Computed values

Formula; Symmetry; Theory; Result
sodium lanthanum plutonium telluride (Na3La2PuTe6); C2/m, No. 12; r2SCAN+rVV10; mean electron mass 22.00 m_e
strontium scandium gallium sulfide (Sr2ScGaS5); Cmc21, No. 36; r2SCAN; volume 23 Å³/atom
yttrium manganese gallium carbide (Y2Mn2Ga2C); C2/m, No. 12; r2SCAN; elastic constant (C46) 1.3 GPa
AcRhTeO6; P312, No. 149; r2SCAN; mean electron mass 2.00 m_e
BaY3Ru; P63/mmc; r2SCAN; "mean Bader basin volume (Ba) 36.0 Å³; mean Bader basin volume (Y) 31.6 Å³; mean Bader basin volume (Ru) 39.0 Å³"
La-Pd-Ag compound LaPd2Ag3; P6/mmm, No. 191; r2SCAN; "absorption of a small sphere in water (400 to 700 nm) 22 μm²/μm³; absorption of a small sphere in water (700 to 1350 nm) 5.0 μm²/μm³"
cesium potassium selenide (CsK3Se2); Pmc21, No. 26; r2SCAN+rVV10; "nearest neighbours (K–Se) 3.16 Å; nearest neighbours (Cs–Se) 3.56 Å"
Mg3PtIn3Ge2; P-62m; r2SCAN; "plasma frequency 4.00 eV; rms Fermi velocity 9.30 ×10⁵ m/s; resistivity times mean free path 30.1 ×10⁻¹⁶ Ω m²; lowest plasma frequency 3.23 eV; highest plasma frequency 5.21 eV; resistivity times mean free path along best axis 18.9 ×10⁻¹⁶ Ω m²"
KCa2TcN4; Pmn21; r2SCAN; "hole mass (along c) 7.2 m_e; hole mass (along a) 8.3 m_e; hole mass (along b) 13 m_e"
rubidium difluorophosphate (RbPO2F2); Pnma, No. 62; r2SCAN; "gap slope with pressure 146 meV/GPa; computed gap slope with log volume -2.47 eV; computed least direct gap slope with log volume -2.50 eV; hydrostatic bulk modulus 16.9 GPa"
ZrCu4Zn8; I4/mmm; r2SCAN; "mean Bader basin volume (Zr) 15.6 Å³; mean Bader basin volume (Cu) 12.9 Å³; mean Bader basin volume (Zn) 13.9 Å³"
Y-Rh-In compound Y4Rh2In5; P2/m, No. 10; r2SCAN; "plasma frequency 3.82 eV; rms Fermi velocity 5.03 ×10⁵ m/s; resistivity times mean free path 18.5 ×10⁻¹⁶ Ω m²; lowest plasma frequency 3.04 eV; highest plasma frequency 4.67 eV; resistivity times mean free path along best axis 13.8 ×10⁻¹⁶ Ω m²"
V2CTe2; P-3m1, No. 164; r2SCAN+rVV10; "field gradient Vzz (V) 0.59 ×10²¹ V/m²; field gradient's asymmetry (V) 0.00; quadrupole coupling size (V) 0.739 MHz; highest NQR line (V) 0.158 MHz; field gradient Vzz (C) 0.28 ×10²¹ V/m²; field gradient's asymmetry (C) 0.00"
Rb2Mg(SeO3)2; R-3m, No. 166; r2SCAN shifted to the HSE06 gap; "onset of direct absorption at 1 per μm 6.15 eV; computed onset above band gap 0.04 eV; onset of direct absorption at 10 per μm 6.17 eV; direct absorption at 589 nm 0.00 per μm; efficiency of an ideal solar cell 0.5 μm thick by direct absorption 0.0 %"
Fe-Pd compound FePd5; P-62m, No. 189; r2SCAN; "permittivity at 633 nm (ε1) -10; permittivity at 633 nm (ε2) 23"
Y3ZnC; Pm-3m; r2SCAN; "interband ε2 (0.5 eV) 35; interband ε2 (0.75 eV) 18; interband ε2 (1 eV) 14; interband ε2 (1.25 eV) 12; interband ε2 (1.5 eV) 12; interband ε2 (2 eV) 12"